Formula; Space group; System; Theory; Result
rhombohedral MoV₇; No. 166; (101̄1) facet; DFT-r2SCAN; surface energy γ 2.5 J/m^2
orthorhombic GaNTi₃; No. 63; neutral V_N defect, N-rich regime; DFT-r2SCAN; formation enthalpy 5.0 eV